DFT results

When a surface Mo atom (bonded to 2 O and 10 Mo, and to O of the adsorbate; 1.1 Å below the adsorbate-free surface's top heavy atom) beside intact adsorbed CoCp(CO)2 on half-monolayer (2×1) phase of O in triply coordinated sites on Mo(110) (coverage 0.89 per nm²) is calculated with r2SCAN ΔSCF on r2SCAN+rVV10 geometries (remark: its lab check passed, but had no case like this), the Fermi-referenced Mo 3d5/2 XPS binding energy calibrated to a single measured peak is 228.34 eV, the ΔBE(Mo 3d5/2) vs. the substrate peak is 0.45 eV, the Mo 3d5/2 initial-state shift vs. the substrate line is 0.56 eV and the Mo 3d5/2 XPS shift due to final-state effects, measured from the substrate's own peak is -0.11 eV.